First-principles data

Within PET-MAD-S 1.6+D3(BJ) (machine-learned potential), AlInB₆N₄P₄ (space group Pm, no. 6) (remark: doubtful: the cell and its end members may not have kept one structure) is found to have a ΔH_mix relative to InB₃N₂P₂ (P21/m) and AlB₃N₂P₂ (P21/m) of 5.467 meV per atom.